Simulation summary

When Mo(CO)6 adsorbed on a full inhibitor layer of trichloro(propyl)silane (bound by Si(nPr)Cl3 → SiC3H7Cl2* + Cl*; 1.7 per nm²) on clean TiN(100) (1.78 nm² supercell) is calculated with rev-vdW-DF2//r2SCAN+rVV10 (remark: not checked against measurements), the molecular adsorption energy (negative if bound) is -0.83 eV.

When tetrakis(tert-butoxo)hafnium adsorbed on a full inhibitor layer of ethanol (bound by EtOH + OH* → C2H5O* + H2O; 5.9 per nm²), less one molecule per cell, on amorphous HfO2 surface with an OH density of 6.7 nm⁻² (1.19 nm² supercell) is calculated with HSE06-D3(BJ)//r2SCAN+rVV10 (remark: not checked against measurements; crowded by its periodic images; one patch of a glass that a learned potential made), the molecular adsorption energy (negative if bound) is -1.17 eV.

When the reaction Mo(CO)6 → Mo(CO)5* + CO at a full inhibitor layer of (dimethylamino)dimethyl(octyl)silane (bound by SiMe2(nOct)(NMe2) + H* → SiC10H23* + C2H7N; 2.8 per nm²) on amorphous SiO2 with 4.1 OH per nm² (1.45 nm² cell) is calculated with rev-vdW-DF2//r2SCAN+rVV10 (remark: not checked against measurements; a higher saddle may lie on the way; an unconfirmed saddle; one patch of a glass that a learned potential made; the slab has a lower form), the transition-state energy (relative to the separated reactants) is 2.57 eV, the activation barrier (from the adsorbed state) is 3.23 eV and the shift of the transition-state energy by the inhibitor (inhibited less uninhibited surface, each at its best site) is 2.05 eV.

When the reaction Ta(NMe2)5 → Ta(NMe2)4* + NMe2* (Ta(NMe2)5 = pentakis(dimethylamido)tantalum) at a full inhibitor layer of aniline (bound by aniline → C6H6N* + ½ H2; 2.7 per nm²), less one molecule per cell, on clean (110) surface of tungsten (cell footprint 1.48 nm², gas pressure set to 10 Pa) is calculated with transition-state theory on rev-vdW-DF2//r2SCAN+rVV10 (remark: not checked against measurements; with estimated vibrations), the log10 of the rate constant of the reaction from the adsorbed state in s⁻¹ (250 °C) is -7.8.